Calculated properties

amorphous InGaZnO4, O atom (bonded to 2 In and 2 Zn; to 2 In and 1 Zn without the defect; 2.93 Å from the defect) at an O vacancy (charge +2; the missing O was bonded to 2 Ga and 1 Zn; nearest metals Ga at 2.1 Å, Zn at 2.2 Å, Ga at 2.6 Å, Zn at 3.0 Å and In at 3.2 Å)
functional: HSE06 on r2SCAN geometries
remark: such values missed their lab check; a learned potential made the glass
nuclear quadrupole coupling constant C_Q of ¹⁷O: 2.53 MHz